Computed values

We ran GGA-PBEsol on rubidium copper scandium nitride (RbCuScN$_2$) in P$\bar{4}$m2 (+3% strain along the [100] axis, no transverse cell relaxation) and found that its mean density of states in a window of roughly ±0.2 eV centred on E$_F$ is 0.667 states/eV per atom, its highest spin magnetic moment among all atomic sites is 0.000 Bohr magnetons, its energy relative to the unstrained structure is 5.405 meV/atom and its stress along the uniaxial loading direction (positive for tension) is 3.248 GPa.
We ran GGA-PBE on tungsten chromium boride (WCrB$_8$) in C2/m ((001) biaxial strain, ε = +1.2%) and found that its mean density of states in a window of roughly ±0.2 eV centred on E$_F$ is 0.122 states/eV per atom, its energy relative to the unstrained structure is 4.339 meV/atom and its mean in-plane normal stress in the tension-positive convention is 7.217 GPa.
We ran rSCAN on the Ru-Co-Ni compound RuCoNi in P3m1 ((0001) biaxial strain, ε = +3%) and found that its mean density of states in a window of roughly ±0.2 eV centred on E$_F$ is 1.255 states/eV per atom, its Fermi-surface average of v$_F$ is 2.956 10⁵ m/s, its spin polarization ratio near the Fermi energy is -29.13 % and its highest spin magnetic moment among all atomic sites is 2.070 Bohr magnetons.
When GeInSbSe$_4$ in I$\bar{4}$m2 is calculated with DFT-LDA, the mean density of states in a window of roughly ±0.2 eV centred on E$_F$ is 0.217 states/eV per atom.